{"compound": "Hf4AlPC2", "space_group": "P-6m2", "system": "on the lattice of Hf4InPC2", "method": "TM", "theoretical Eg [eV]": 0.00}
{"compound": "triclinic HgGaAlTe3Se", "space_group": "P1", "method": "PBEsol", "theoretical Eg [eV]": 1.08}